alpha-cristobalite SiO2 (101) surface carrying 4.9 × 10¹⁴ single silanols/cm², band of the antisymmetric C-H stretch of CH3 bonded to N (the higher in wavenumber of 2 such; one mode per cell) at the reacting site after the step O-HfCl3* + MeNH2 → O-HfCl2(NHMe)* + HCl (earlier: HfCl4 binds at O-H and loses Cl as HCl), lateral cell size 1.6 nm² by PBEsol (remark: not checked against measurements; another conformer than in r2SCAN+rVV10; the product may have lower forms) => infrared intensity (per cell, field normal to the surface) 4.4 km/mol
β-Si3N4(0001) covered with NH2 (6.0 nm⁻²) and NH (6.0 nm⁻²), band of the bend of NH bonded to two Si (the 2nd highest in wavenumber of 4 such; one mode per cell) at the reacting site after the step N-H* + SiCl4 → N-SiCl3* + HCl, lateral cell size 1.5 nm² by PBEsol (remark: not checked against measurements; the product may have lower forms) => infrared intensity (per cell, field normal to the surface) 0.2 km/mol
clean Si(001)-2×1, band of the Si-Ge stretch of GeH3 bonded to Si (mixed with the motion of the slab's own bonds; one mode per cell) at the reacting site after the step GeH4(g) → GeH3* + H* (at the two atoms of one dimer (bare Si and bare Si)), 2.4 nm² cell by rev-vdW-DF2 (remark: not checked against measurements; the product may have lower forms) => infrared intensity (per cell, field normal to the surface) 0.1 km/mol